Computed values

| Compound | Space group | Case | Method | Remark | Result |
|---|---|---|---|---|---|
| ordered TiSi$_{0.75}$Ge$_{0.25}$ | #10 | neutral Ti monovacancy (site 1 of 2), 32 atoms per supercell, pure elements as reference | DFT (PBE) | doubtful: it includes the strain energy of another functional's geometry | ΔE$_f$ 1.50 eV |
| Ni2Pt2GeSi3 | Pm | - | PET-OMat-S (machine-learned potential) | - | G$_{Hill}$ 57.09 GPa; isotropic Young's modulus in the Voigt–Reuss–Hill (VRH) scheme 152.7 GPa; frequency of the highest optical mode at Γ in the computed cell 434.6 cm⁻¹; ΔH$_{mix}$ relative to Ni$_4$GeSi$_3$ (Pm) and Pt$_4$GeSi$_3$ (Pm) 11.88 meV/atom |
| α-SnS | - | In atom occupying a Sn lattice site, with 6.25% indium | DFT-LDA | doubtful | cell spin magnetic moment 0.009 Bohr magnetons; maximum site-projected spin moment 0.001 Bohr magnetons |
| Cu2O | Pn-3m | (111) surface, 7.3 Å film | r2SCAN meta-GGA | doubtful: it includes the strain energy of another functional's geometry | specific surface energy 0.98 J/m2 |
| CSi$_3$(11-20) surface | #160 | t$_{film}$ = 5.0 Å | DFT (PBEsol) | - | nearest-neighbor distance averaged over all atoms 1.982 angstrom; slab thickness between the outermost nuclei 4.492 angstrom; shortest interatomic distance 1.811 angstrom |
| HfNb$_2$CN$_2$(001) surface | #71 | t$_{film}$ = 14.1 Å | DFT (PBEsol) | - | specific surface energy 2.30 J/m2 |
| ordered Sn$_{0.25}$Si$_{0.75}$ | #160 | P atom occupying a Si lattice site (next to 3 Si and 1 Sn), site fraction 1/21 | rev-vdW-DF2 | doubtful: it includes the strain energy of another functional's geometry | ΔE$_{sub}$ 0.46 eV |
| GaBP2 | R3m | Sn substituting for Ga, 1 in 7 | r2SCAN+D3(BJ) | - | lattice parameter a 3.515 angstrom; c-axis lattice parameter 17.78 angstrom; average bond length at the dopant site (4 nearest neighbors) 2.416 angstrom; volume change per atom 1.518 % |
| GeSb$_2$STe$_3$ | #160 | two-dimensional (2D) nanosheet, 1L | HSE06 hybrid DFT | - | calculated band gap E$_g$ 0.37 eV |
| Ge$_3$Sb$_2$Se$_6$ | #8 | Sn atom occupying a Sb lattice site (site 1 of 2), site fraction 1/6 | r2SCAN+rVV10 | - | ΔE$_{sub}$ -0.80 eV |
| Ga3Al3PAs5 | P3m1 | Ge substituting for As (site 5 of 5), 1 in 20 | DFT-LDA | doubtful: the moment doesn't fit the electron count, so bands are partly filled on this k-mesh | calculated max. energy gap near E$_F$ 0.727 eV; calculated gap between the highest occupied and lowest unoccupied levels 0.000 eV |
| In$_3$Ga$_3$S$_3$TeSe$_2$ | - | two-dimensional (2D) nanosheet | DFT-LDA | doubtful | ionization potential (IP) 5.75 eV |